Q: What does PBEsol on r²SCAN geometries give for Sc in solid solution in cobalt disilicide (space group Fm-3m) (element-rich limits at μ_i = μ_i(pure element) or where a vacancy formation energy reaches zero, other compounds neglected) (remark: the same calculation in r2SCAN missed its lab check; this route is in doubt)?
A: The equilibrium activation energy for diffusion by the Co vacancy mechanism, relative to its most stable site (Co-rich limit) is 6.46 eV and the equilibrium activation energy for diffusion by the Co vacancy mechanism, relative to its most stable site (Si-rich limit) is 2.12 eV.